First-principles data

r2SCAN+rVV10 predicts that one Ne atom in glassy Sc2O3 (at one cell's lowest site, centred 2.21 Å from the nearest atom of the undisturbed glass, closest contact Ne to Sc 2.28 Å, at rest) (remark: a learned potential made the glass) has an atoms-in-molecules (AIM) charge on neon of -0.06 e, a largest shift in position of a host atom of 0.15 Å and a glass strain energy of 0.19 eV.